Calculated properties

LiAsO3 (C2/c) | DFT-r2SCAN | calculated E_g 4.1 eV
CaGe2O5 (P-1) | evGW0 | calculated E_g 5.8 eV